* RuZrAs in P-62m, r2SCAN structure: PBEsol + Boltzmann transport with a constant mean free path (remark: the same calculation in r2SCAN missed its lab check; so anisotropic that a polycrystal's value can lie far from the mean) weak-field ordinary Hall coefficient at 295 K with the magnetic field along the a axis -0.530 ×10⁻¹⁰ m³/C, low-field ordinary Hall coefficient R_H at 295 K for B ∥ c 23.1 ×10⁻¹⁰ m³/C, direction-averaged ordinary low-field Hall coefficient R_H at 295 K (negative for electrons) 7.35 ×10⁻¹⁰ m³/C
* gas-phase reaction Al(CH3)ClF → AlCl + CH3F: RPBE//PBE0-D3(BJ) (remark: the same calculation in ωB97M-V missed its lab check on main-group barriers) one-step enthalpy of activation, 298 K 387.8 kJ/mol
* AlN(0001), with NH2 on three in four of the top Al atoms and NH3 on the rest, (ethylcyclopentadienyl)(pyrrolyl)ruthenium adsorbed, 1.00 nm² cell, gas at 10 Pa: transition-state theory on HSE06-D3(BJ)//r²SCAN+rVV10 (remark: not checked against measurements; the polar slab has an unscreened field) log10(θ) at adsorption-desorption equilibrium for the intact molecule, 250 °C, reactions ignored -6.5
* CH3C(CH2)N* → CH3C(CH)N* + H* on the Al-terminated Al3Ta(110) surface: optB88-vdW//rev-vdW-DF2 (remark: the same calculation in rev-vdW-DF2 missed its lab check) activation energy (E_a) relative to the adsorbed reactant state 1.40 eV
* SiH2I2* → SiH2I* + I* on the Si-terminated NiSi2(111) surface: RPBE//rev-vdW-DF2 (remark: the reactant is unbound in this method, so this means little) activation energy (E_a) relative to the adsorbed reactant state 0.41 eV
* aqueous-phase scission of the aluminum–antimony bond in Al(OH)2(H2O)-SbH2 (a molecular model for AlSb) by HCl, 3 further explicit waters, etchant at 1 mol/L, its parts already together, a path on which the metal first binds the new group: r²SCAN-D4/SMD//B3LYP-D4 (remark: this method missed its lab check; the metal has fewer neighbors than in many solids, so may react far more easily than its film; the metal may hold too few waters; ωB97M-V's barriers on metals are below measured ones) ΔG‡ at 25 °C (maximum rise in G from the reactants or any prior minimum) 31.5 kJ/mol, log10(k_Eyring/s⁻¹) per bond at 25 °C with 1 mol/L pre-associated etchant 7.3
* c-Si, C-As pair (C_i–As_Si), net spin 1 μB at charge 0 and 0 μB at charge -1: DD-r²SCAN (remark: it has rearranged away from the named sites; from an extrapolated curve; such barriers missed their lab check, and real ones can be far lower) classical hole-capture energy barrier from the crossing of the configuration-coordinate curves, initial charge -1 2.02 eV
* β-Ga2O3 in C2/m, N-F pair (N_O–F_O), charge +1, spin 1/2, on the O site with 3 Ga at a mean 1.91 Å and the O site with 3 Ga at a mean 1.87 Å, about C1 symmetry, nucleus: N with 3 Ga at 1.89 to 1.93 Å, part of the defect and with the most spin: HSE06 ¹⁴N principal hyperfine coupling constant (smallest in magnitude) -7.40 MHz, intermediate-magnitude principal value of the ¹⁴N hyperfine tensor -7.59 MHz, principal ¹⁴N hyperfine coupling constant of largest magnitude 117 MHz, core spin-polarisation contribution to the ¹⁴N Fermi contact term -42.2 MHz